DFT results

crystal	system	functional	remark	XPS chemical shift of Hf 4f7/2 from the substrate component [eV]	Hf 4f7/2 XPS shift due to initial-state effects, measured from the substrate's own peak [eV]	final-state (screening) contribution to the Hf 4f7/2 binding energy shift from the substrate line [eV]
fluorinated monoclinic HfO2(-111) with a surface F density of 18.3 × 10¹⁴ cm⁻²	surface Hf atom (bonded to 4 F and 4 O; 2.2 Å below the adsorbate-free surface's top heavy atom) beside intact adsorbed AsH3, areal coverage of 0.76 per square nanometer	r2SCAN ΔSCF on r2SCAN+rVV10 geometries	its lab check passed, but had no case like this; the surface is metastable, as it has a lower form; a bond of the surface opens; less sure for a transition metal in a compound	0.99	0.69	0.30